Simulation summary

VTi2CrC4 in C2/m, no. 12, biaxially strained by +1.6% in the (100) plane, cell otherwise fixed by MACE-MPA-0 (machine-learned potential) -> elastic strain energy 9.510 meV atom⁻¹, ⟨σ_∥⟩ (tension positive) 10.00 GPa
Zn3Mg2O5 in Cm, no. 8, ε_biax = -1.5% in the (001) plane by rigid-ion Morse (force field) -> elastic strain energy 1.928 meV atom⁻¹, ⟨σ_∥⟩ (tension positive) -1.778 GPa
2H beta-gallium monoselenide, ε_biax = -2.25% in the (0001) plane by PET-MAD-S 1.6+D3(BJ) (machine-learned potential) -> elastic strain energy 10.04 meV atom⁻¹, ⟨σ_∥⟩ (tension positive) -3.075 GPa
Cd4HgTe5 in R3m, +1.6% biaxial strain in the (0001) plane, other dimensions held by revPBE -> elastic strain energy 4.175 meV atom⁻¹, ⟨σ_∥⟩ (tension positive) 1.096 GPa
TaNbO5 in Pmn21, +1.5% biaxial strain in the (001) plane by SevenNet-0 (machine-learned potential) -> elastic strain energy 4.378 meV atom⁻¹, ⟨σ_∥⟩ (tension positive) 3.128 GPa
Ni2CoFe3 in C2/m, no. 12, biaxially strained by +3% in the (001) plane, cell otherwise fixed by SevenNet-0 (machine-learned potential) -> elastic strain energy 20.98 meV atom⁻¹, ⟨σ_∥⟩ (tension positive) 9.408 GPa
SnGe3 in P3m1, no. 156, uniaxially strained by +2.4% along [0001], zero transverse strain by DFT-PBEsol -> elastic strain energy 5.531 meV atom⁻¹, uniaxial stress (tension positive) 2.865 GPa
CSi9 in I-4, no. 82, sheared by +3% between the [100] and [001] axes by Tersoff (force field) -> elastic strain energy 3.910 meV atom⁻¹, tangential stress 2.400 GPa
AlSc3N4 in Cmmm, no. 65, ε_biax = +1.6% in the (001) plane by RPBE -> elastic strain energy 7.843 meV atom⁻¹, ⟨σ_∥⟩ (tension positive) 6.875 GPa
Mo6W in Fmmm, no. 69, ε_biax = -2% in the (010) plane by EAM (force field) -> elastic strain energy 19.53 meV atom⁻¹, ⟨σ_∥⟩ (tension positive) -10.32 GPa
TiMg2SiO6 in R3, no. 146, +2% uniaxial strain parallel to [0001] by DFT (r2SCAN) (remark: doubtful: it includes the strain energy of another functional's geometry) -> elastic strain energy 7.410 meV atom⁻¹
CdZnW2O8 in P2, +1.2% uniaxial strain along [100] by DFT-PBE -> elastic strain energy 0.660 meV atom⁻¹, uniaxial stress (tension positive) 1.443 GPa
Ge3Si7 in Imm2, -0.8% biaxial strain in the (001) plane by PET-MAD-S 1.6 (machine-learned potential) -> elastic strain energy 1.193 meV atom⁻¹, ⟨σ_∥⟩ (tension positive) -1.152 GPa
ScBiAu2O4 in P-3m1, no. 164, ε_biax = -1.5% in the (0001) plane by AM05 -> elastic strain energy 2.800 meV atom⁻¹, ⟨σ_∥⟩ (tension positive) -1.903 GPa
Al3As2Sb in P3m1, no. 156, +1.5% uniaxial strain parallel to [1-100] by SevenNet-l3i5 (machine-learned potential) -> elastic strain energy 1.288 meV atom⁻¹, uniaxial stress (tension positive) 1.069 GPa
AlGaIn2Se6 in R3, no. 146, uniaxially strained by -1.5% along [11-20], zero transverse strain by DFT-PBE -> elastic strain energy 1.800 meV atom⁻¹, uniaxial stress (tension positive) -1.556 GPa